Computed values

We ran r²SCAN molecular dynamics on the recoil ejection of S from the surface of S-modified Cu(111) (13.7 S nm⁻² added to the bare surface) (T = 0 K, cell area A = 0.66 nm², E_recoil = 7.492 eV, outward and ⊥ surface, outermost S bound to 4 substrate Cu atoms, single trajectory) and found that its highest force resisting the escape of S from the surface is 4.16 eV/Å, its height of the S atom above its initial position when the force peaks is 1.07 angstrom, its polar ejection angle θ as the S clears the surface is 10 degrees, its in-plane E_k of the S recoil as it escapes the surface is 0.01 eV, its E_k(slab) when the S gets clear of the surface is 1.00 eV and its displacement of the most displaced slab atom as the sulfur atom clears the surface is 0.94 angstrom.